First-principles data

DD-RSH-CAM gives a substitutional Ge impurity at the Mg site in ordered Mg$_{0.125}$Zn$_{0.875}$Se (F$\bar{4}$3m, cubic) (an ordered alloy) an emission width at 300 K (hole capture at charge +1) of 0.43 eV.